First-principles data

Crystal	Space group	Case	Theory	Share of the equilibrium shape on {017} [%]
Ti₇V₂Sn₂C₈	P3̄m1	face: (0 1 7)	r2SCAN meta-GGA	50
Zr₆TaIn₃C₆Bi₂	P3̄m1	face: (0 1 7)	r2SCAN+rVV10	29